Computed values

GGA-PBEsol run on orthorhombic lead mercury zinc selenide (Pb3Hg3Zn2Se8) [Cmm2, orthorhombic] (remark: doubtful) finished: effective mass of electrons = 0.29 m₀
r²SCAN run on cubic SbNa3 [Fm-3m] finished: formation energy per atom = -0.55 eV atom⁻¹; vs experiment: SbNa3 (Na3Bi type, P63/mmc): formation enthalpy -0.512 eV/atom (298 K)
GGA-PBE run on orthorhombic titanium zirconium tantalum silicide (TiZr2TaSi4) [Pmm2, orthorhombic] finished: density of electronic states g(E) within roughly 0.2 eV on either side of the Fermi level = 0.570 states/eV per atom
PBE+D3(BJ) run on monoclinic zirconium platinum selenide (ZrPt3Se8) [P2/m, monoclinic] finished: minimum first-shell distance around Zr = 2.686 angstrom, maximum distance from Zr to its first-shell neighbors = 2.694 angstrom
DFT-LDA run on rhombohedral ordered Hg0.5Zn0.5S0.5Se0.5 [R3m, rhombohedral], -3.6% [0001] uniaxial strain, lateral dimensions fixed finished: wavenumber of the lowest-lying optical phonon at the Brillouin zone centre (negative if imaginary) = -33.41 cm^-1
rev-vdW-DF2 run on orthorhombic ordered SnS0.75Se0.25 [Imm2, orthorhombic], -3% [100] uniaxial strain finished: cell parameter a = 4.009 angstrom, b-axis length = 8.422 angstrom, cell length c = 11.61 angstrom, ρ_calc = 5.510 g/cm³, ⟨dNN⟩ = 2.644 angstrom, minimum first-shell distance around S = 2.611 angstrom
LAK run on tetragonal thorium iridium silicide (ThIr2Si2) [P4/nmm, tetragonal], (001) in-plane biaxial strain of +1.5% finished: density of electronic states g(E) within roughly 0.2 eV on either side of the Fermi level = 0.432 states/eV per atom
GFN1-xTB (tight binding) run on trigonal indium gallium aluminum phosphide (InGaAlP3) [P3m1, trigonal], (10-10) in-plane biaxial strain of +2% finished: E_strained − E_unstrained = 7.348 meV per atom, average in-plane stress (tensile positive) = 2.508 GPa
GGA-PBEsol run on orthorhombic ordered Sr0.5Ca0.5RuO3 [Amm2, orthorhombic], -0.8% [001] uniaxial strain finished: E_strained − E_unstrained = 0.425 meV per atom, σ (uniaxial, tension positive) = -1.281 GPa
GGA-PBE run on cubic SrRuO3 [Pm-3m, cubic] (remark: doubtful) finished: density of electronic states g(E) within roughly 0.2 eV on either side of the Fermi level = 0.331 states/eV per atom, electron spin polarization in an energy window around EF = -24.56 %
r²SCAN+rVV10 run on trigonal ordered MoSe1.5Te0.5 [P3m1, trigonal], (0001) in-plane biaxial strain of -0.8% finished: effective mass of electrons = 0.53 m₀
DFT-LDA run on tetragonal GeY2S4 [I-4m2, tetragonal] finished: V/N = 22.1 Å^3/atom
GW (G₀W₀@PBE) run on vacancy-ordered double perovskite Rb2PtCl6, in the unit cell of Cs2PtCl6 finished: computed minimum direct energy gap = 4.475 eV
DFT-LDA run on α-Cr2O3, +1.2% [11-20]/[1-100] shear strain finished: total magnetic moment per atom = 0.00 μ_B/atom
revPBE run on monoclinic iron cobalt nickel boride (FeCo2NiB4) [Pm, monoclinic] finished: density of electronic states g(E) within roughly 0.2 eV on either side of the Fermi level = 0.311 states/eV per atom, electron spin polarization in an energy window around EF = -26.37 %, maximum local spin moment = 0.593 μ_B
GGA-PBE run on tetragonal Sr2BiAsO6 [I4/m, tetragonal] finished: directionally averaged hole effective mass (harmonic mean) = 1.003 m₀
GGA-PBE run on tetragonal zirconium nitride (ZrN) [I4/mmm, tetragonal], external pressure of 10 GPa finished: computed band gap = 0.00 eV; vs experiment: ZrN (NaCl type, Fm-3m) at ambient pressure: band gap 0 eV (a metal, no gap)
PBE+D3 run on rhombohedral GaBP2 [R3m, rhombohedral] finished: directionally averaged hole effective mass (harmonic mean) = 0.260 m₀, VRH shear modulus G = 81.27 GPa, VRH Young's modulus = 194.4 GPa, single-crystal elastic constant C11 = 207.0 GPa, single-crystal elastic constant C12 = 49.23 GPa
GGA-PBEsol run on cubic CsPbBr3 [Pm-3m], +1.2% uniaxial strain along [110] finished: effective mass of electrons = 0.19 m₀
PBEsol+D3 run on trigonal ordered In0.25Ga0.75Se [P3m1, trigonal], (0001) in-plane biaxial strain of -1% finished: directionally averaged hole effective mass (harmonic mean) = 0.194 m₀, E_strained − E_unstrained = 1.799 meV per atom, average in-plane stress (tensile positive) = -1.116 GPa
r²SCAN run on delafossite PtCoO2 finished: formation energy per atom = -1.09 eV atom⁻¹
GGA-PBEsol run on monoclinic Si2GeO6 [C2, monoclinic], (001) in-plane biaxial strain of -1% (remark: doubtful) finished: directionally averaged hole effective mass (harmonic mean) = 3.528 m₀
GGA-PBEsol run on rhombohedral Sc2Nb2CN3 [R-3m, rhombohedral], (0001) in-plane biaxial strain of -2% finished: strain along the (0001) plane normal = 1.348 %
MACE-MPA-0 (machine-learned potential) run on HgCuC2O6 [R-3] finished: wavenumber of the lowest-lying optical phonon at the Brillouin zone centre (negative if imaginary) = 84.74 cm^-1